Formula, Symmetry, Theory, Result
HfBi, Pmmn, r2SCAN+rVV10, "ħω_p 4.70 eV; Fermi-surface rms average of vF 7.77 ×10⁵ m/s; electrical resistivity times electron MFP 17.7 ×10⁻¹⁶ Ω m²; smallest intraband plasma frequency 2.17 eV; ωp,max 6.94 eV; ρ0λ along the best axis 8.55 ×10⁻¹⁶ Ω m²"
Y₂NiAu₃Al₄ intermetallic, P4̄m2, r²SCAN, "ħω_p (intraband, unscreened) 5.08 eV; lowest principal unscreened plasma frequency 4.15 eV; lowest plasmon energy 14.31 eV; negative of the ratio of the real to the imaginary part of the permittivity at 633 nm 0.51; opaque-surface solar absorptance α_sol 38 %; daylight transmittance of a 10 nm film 38 %"
zirconium aluminum carbide (Zr₅Al₃C), P6₃/mcm, r²SCAN, "ħω_p (intraband, unscreened) 3.41 eV; lowest principal unscreened plasma frequency 2.02 eV; lowest plasmon energy 16.34 eV; negative of the ratio of the real to the imaginary part of the permittivity at 633 nm 0.03; opaque-surface solar absorptance α_sol 44 %; daylight transmittance of a 10 nm film 24 %"
titanium cobalt iridium germanide (TiCoIrGe), I4̄m2, r²SCAN, ⟨q_Bader⟩(Ti) 1.47 e; ⟨q_Bader⟩(Co) -0.18 e; ⟨q_Bader⟩(Ir) -1.32 e; ⟨q_Bader⟩(Ge) 0.03 e